compound, symmetry, theory, mixing enthalpy with respect to R3c LiTaO3 and R3c LiNbO3 [meV atom⁻¹]
ordered LiTa0.5Nb0.5O3, "R3, rhombohedral", MACE-MPA-0+D3(BJ) (machine-learned potential), -6.310